{"compound": "bond-breaking step CH₃CH₂I* → CH₃CHI* + hydrogen adatom on ruthenium (0001) with a preadsorbed CH₂CHCHCH₂ density of 2.0 nm⁻²", "system": "supercell area of 1.02 nm²", "method": "harmonic transition-state theory on optB88-vdW//rev-vdW-DF2", "remark": "the same calculation in rev-vdW-DF2 missed its lab check on clean surfaces' barriers; any barrier to entering the layer is left out; only an estimate, as no saddle converged; further bonds break past the saddle", "log₁₀ of the reaction probability per gas-surface collision at 300 °C, without blocking by the layer": -3.6}
{"compound": "reaction Al(CH3)2Cl* → Al(CH3)Cl* + CH3* on Al/Ni-terminated NiAl(110) precovered with 3.0 Me-amd per nm²", "system": "1.64 nm² cell, Me-amd: N,N'-dimethylacetamidinate", "method": "harmonic transition-state theory on rev-vdW-DF2", "remark": "this method missed its lab check on clean surfaces' barriers; any barrier to entering the layer is left out; may be too fast, as any rise to the separated fragments isn't counted", "log₁₀ of the reaction probability per gas-surface collision at 300 °C, without blocking by the layer": -9.3}
{"compound": "elementary step SiH₂Cl₂* → SiHCl₂* + H* on the F-precovered (10.2 per nm²) Si-terminated IrSi(011) surface, axes b < a < c", "system": "supercell area of 1.57 nm²", "method": "harmonic transition-state theory on rev-vdW-DF2", "remark": "this method missed its lab check on clean surfaces' barriers; the layer has a lower arrangement that the search missed; the surface itself rearranges; counts from the reactant's rearranged layer; the search may have missed a lower arrangement of the layer; may include a further rebuilding of the surface", "log₁₀ of the reaction probability per gas-surface collision at 300 °C, without blocking by the layer": -7.7}
{"compound": "(CH₃)₂NNH₂* → N(CH₃)₂* + NH₂* on CH₂CHCH₂-precovered Ir(111) (2.9 CH₂CHCH₂/nm²)", "system": "supercell area of 1.03 nm²", "method": "harmonic transition-state theory on RPBE//rev-vdW-DF2", "remark": "the layer rearranges into a higher form than its reference, and a lower one may exist; any barrier to entering the layer is left out; may be too fast, as any rise to the separated fragments isn't counted", "log₁₀ of the reaction probability per gas-surface collision at 300 °C, without blocking by the layer": -16.8}
{"compound": "the reaction Co(CO)4* → Co(CO)3* + CO* on Al/Co-terminated CoAl(110) precovered with 4.4 H per nm²", "system": "0.91 nm² cell", "method": "harmonic transition-state theory on r2SCAN+rVV10//rev-vdW-DF2", "remark": "the same calculation in rev-vdW-DF2 missed its lab check on clean surfaces' barriers; the slab's lower magnetic state isn't used; may be too fast, as any rise to the separated fragments isn't counted", "log₁₀ of the reaction probability per gas-surface collision at 300 °C, without blocking by the layer": 0.0}
{"compound": "MoO₂F₂* dissociation to MoO₂F* + F* on Al/Mo(110) with 14.3 Al atoms/nm²", "system": "supercell area of 1.12 nm²", "method": "harmonic transition-state theory on r2SCAN+rVV10//rev-vdW-DF2", "remark": "the same calculation in rev-vdW-DF2 missed its lab check on clean surfaces' barriers; may be too fast, as any rise to the separated fragments isn't counted", "log10 of the reactive sticking coefficient at 300 °C": 0.0}
{"compound": "reaction Rh(C2H4)2(Cp)* → Rh(C2H4)2* + (Cp)* on Rh(111) precovered with 7.6 CO per nm²", "system": "supercell area of 1.57 nm²", "method": "harmonic transition-state theory on rev-vdW-DF2", "remark": "this method missed its lab check on clean surfaces' barriers; any barrier to entering the layer is left out; DFT didn't follow the whole path; may be too fast, as any rise to the separated fragments isn't counted", "log₁₀ of the reaction probability per gas-surface collision at 300 °C, without blocking by the layer": 0.0}
{"compound": "Si₃H₈* dissociation into SiH₃SiH₂SiH₂* and H* on the Si-terminated (112) surface of tetragonal MoSi₂ with 5.6 preadsorbed I atoms per nm²", "system": "supercell area of 1.24 nm²", "method": "harmonic transition-state theory on optB88-vdW//rev-vdW-DF2", "remark": "the same calculation in rev-vdW-DF2 missed its lab check on clean surfaces' barriers; the barrier may be far too high, as the path may not begin at the reactant's lowest pose; the surface itself rearranges; the layer rearranges into a higher form than its reference, and a lower one may exist; the search may have missed a lower arrangement of the layer", "log₁₀ of the reaction probability per gas-surface collision at 300 °C, without blocking by the layer": -10.4}
{"compound": "cleavage of Si₂Cl₆* to 2 SiCl₃* on Si-terminated C54-TiSi₂(111) at 1.7 C₆H₆ nm⁻² precoverage", "system": "supercell area of 1.82 nm²", "method": "harmonic transition-state theory on RPBE//rev-vdW-DF2", "remark": "only an estimate, as no saddle converged; may be too fast, as any rise to the separated fragments isn't counted", "log₁₀ of the reaction probability per gas-surface collision at 300 °C, without blocking by the layer": -19.9}
{"compound": "the reaction Ni(CH2CHCH2)(Cp)* → Ni(cyclo[CCHCHCHCH])(CH2CHCH2)* + H* on Ni-terminated δ-Ni2Si(100) (axes b < a < c) precovered with 1.9 CH2CHCH2 per nm²", "system": "1.05 nm² cell", "method": "harmonic transition-state theory on RPBE//rev-vdW-DF2", "remark": "the barrier may be too high, as the path starts above the reactants' lowest state; may be too fast, as any rise to the separated fragments isn't counted", "log₁₀ of the reaction probability per gas-surface collision at 300 °C, without blocking by the layer": -17.2}
{"compound": "Br loss from MoO₂Br₂* to give MoO₂Br* and Br* on the Si-terminated (110) facet of Mo₃Si already carrying 17.7 Mo adatoms per nm²", "system": "supercell area of 1.35 nm²", "method": "harmonic transition-state theory on optB88-vdW//rev-vdW-DF2", "remark": "the same calculation in rev-vdW-DF2 missed its lab check on clean surfaces' barriers; may be too fast, as any rise to the separated fragments isn't counted", "log10 of the reactive sticking coefficient at 300 °C": 0.0}
{"compound": "reaction Cu(dmap)2* → Cu(CH3N(CH3)CH2CH(CH2)O)(dmap)* + H* on Al-terminated θ-CuAl2(001) precovered with 1.6 dmap per nm²", "system": "1.83 nm² cell, dmap: 1-dimethylamino-2-propoxide", "method": "harmonic transition-state theory on RPBE//rev-vdW-DF2", "remark": "the surface itself rearranges; the layer rearranges into a higher form than its reference, and a lower one may exist; may be too fast, as any rise to the separated fragments isn't counted", "log₁₀ of the reaction probability per gas-surface collision at 300 °C, without blocking by the layer": -16.7}
{"compound": "elementary step SiH₃Cl* → SiH₃* + Cl* on TaSi₂(10-12) (Si termination) with CH₃ pre-adsorbed at 7.9 per nm²", "system": "supercell area of 1.53 nm²", "method": "harmonic transition-state theory on RPBE//rev-vdW-DF2", "remark": "the layer has a lower arrangement that the search missed; the barrier may be far too high, as the path may not begin at the reactant's lowest pose; the saddle has no imaginary mode on a rigid slab; the surface itself rearranges; further bonds break past the saddle", "log₁₀ of the reaction probability per gas-surface collision at 300 °C, without blocking by the layer": -21.7}
{"compound": "surface reaction Si₂H₆(a) → 2 SiH₃(a) on Si-terminated CoSi₂ (111) precovered with 9.9 Cl per square nanometre", "system": "supercell area of 1.12 nm²", "method": "harmonic transition-state theory on optB88-vdW//rev-vdW-DF2", "remark": "the same calculation in rev-vdW-DF2 missed its lab check on clean surfaces' barriers; the layer has a lower arrangement that the search missed; the surface itself rearranges; the layer rearranges into a higher form than its reference, and a lower one may exist; may include a further rebuilding of the surface; no saddle, and the path may rise further", "log₁₀ of the reaction probability per gas-surface collision at 300 °C, without blocking by the layer": -34.9}
{"compound": "step SiH₂I₂* → SiHI₂* + H* on O-precovered CsCl-type RuSi(110) (Ru/Si termination, 12.3 O nm⁻²)", "system": "supercell area of 0.97 nm²", "method": "harmonic transition-state theory on r2SCAN+rVV10//rev-vdW-DF2", "remark": "the same calculation in rev-vdW-DF2 missed its lab check on clean surfaces' barriers; the layer has a lower arrangement that the search missed; the surface itself rearranges; counts from the reactant's rearranged layer; the search may have missed a lower arrangement of the layer; may include a further rebuilding of the surface", "log₁₀ of the reaction probability per gas-surface collision at 300 °C, without blocking by the layer": -7.9}
{"compound": "Al(CH₃)₂Cl* → Al(CH₃)Cl* + CH₃* step on a mixed Al/Ir-terminated IrAl(110) slab carrying 2.9 co-adsorbed PF₃ per nm²", "system": "supercell area of 1.02 nm²", "method": "harmonic transition-state theory on r2SCAN+rVV10//rev-vdW-DF2", "remark": "the same calculation in rev-vdW-DF2 missed its lab check on clean surfaces' barriers; the saddle has no imaginary mode on a rigid slab; may be too fast, as any rise to the separated fragments isn't counted", "log₁₀ of the reaction probability per gas-surface collision at 300 °C, without blocking by the layer": 0.0}
{"compound": "the reaction RhCl(CO)2* → RhCl(CO)* + CO* on Si-terminated MnP-type RhSi(011) (axes b < a < c) precovered with 20.2 Rh per nm²", "system": "1.58 nm² cell", "method": "harmonic transition-state theory on optB88-vdW//rev-vdW-DF2", "remark": "the same calculation in rev-vdW-DF2 missed its lab check on clean surfaces' barriers; the surface itself rearranges; may be too fast, as any rise to the separated fragments isn't counted", "log10 of the reactive sticking coefficient at 300 °C": 0.0}
{"compound": "reaction Pt(CH3)3(Cp)* → Pt(CH3)2(Cp)* + CH3* on Si-terminated PtSi(011) (axes b < a < c) precovered with 2.5 H per nm²", "system": "supercell area of 1.58 nm²", "method": "harmonic transition-state theory on r2SCAN+rVV10//rev-vdW-DF2", "remark": "the same calculation in rev-vdW-DF2 missed its lab check on clean surfaces' barriers; any barrier to entering the layer is left out; only an estimate, as no saddle converged; may be too fast, as any rise to the separated fragments isn't counted", "log₁₀ of the reaction probability per gas-surface collision at 300 °C, without blocking by the layer": -1.0}
{"compound": "reaction CH4* → CH3* + H* on Al-terminated γ-TiAl(110) precovered with 10.2 CH3 per nm²", "system": "supercell area of 1.37 nm²", "method": "harmonic transition-state theory on rev-vdW-DF2", "remark": "this method missed its lab check on clean surfaces' barriers; the layer has a lower arrangement that the search missed; the surface itself rearranges; counts from the reactant's rearranged layer; may include a further rebuilding of the surface", "log₁₀ of the reaction probability per gas-surface collision at 300 °C, without blocking by the layer": -20.9}
{"compound": "formation of Cl* and H* from HCl* on Si-terminated tetragonal WSi₂(112) precovered with 7.2 × 10¹⁴ N atoms/cm²", "system": "supercell area of 1.24 nm²", "method": "harmonic transition-state theory on rev-vdW-DF2", "remark": "this method missed its lab check on clean surfaces' barriers; the saddle has no imaginary mode on a rigid slab; the surface itself rearranges; any barrier to entering the layer is left out", "log₁₀ of the reaction probability per gas-surface collision at 300 °C, without blocking by the layer": -0.8}
{"compound": "Ti(CH₃)Cl₃* → TiCl₃* + CH₃* on Al-terminated Al₃Ti(110) with 7.1 CH₃ nm⁻² preadsorbed", "system": "supercell area of 1.4 nm²", "method": "harmonic transition-state theory on r2SCAN+rVV10//rev-vdW-DF2", "remark": "the same calculation in rev-vdW-DF2 missed its lab check on clean surfaces' barriers; the layer has a lower arrangement that the search missed; the saddle has no imaginary mode on a rigid slab; the program warned about an electronic state; the search may have missed a lower arrangement of the layer; the layer is metastable; a lower path may have been missed; may be too fast, as any rise to the separated fragments isn't counted", "log₁₀ of the reaction probability per gas-surface collision at 300 °C, without blocking by the layer": -12.1}
{"compound": "Al(C₂H₅)₃_ad → Al(C₂H₅)₂_ad + C₂H₅_ad on Ta-precovered Al₃Ta(110) (Al-term., 17.9 Ta_ad/nm²)", "system": "supercell area of 1.4 nm²", "method": "harmonic transition-state theory on rev-vdW-DF2", "remark": "this method missed its lab check on clean surfaces' barriers; no saddle, as the path falls straight to the products; may be too fast, as any rise to the separated fragments isn't counted", "log10 of the reactive sticking coefficient at 300 °C": 0.0}
{"compound": "reaction Ni(acac)2* → Ni(acac)* + acac* on Ni/Si-terminated NiSi(111) precovered with 3.9 CH3 per nm²", "system": "1.54 nm² cell, acac: acetylacetonate", "method": "harmonic transition-state theory on RPBE//rev-vdW-DF2", "remark": "the path may rise further; a lower path may have been missed; any barrier to entering the layer is left out; only an estimate, as no saddle converged; may be too fast, as any rise to the separated fragments isn't counted; DFT didn't follow the whole path", "log₁₀ of the reaction probability per gas-surface collision at 300 °C, without blocking by the layer": -22.8}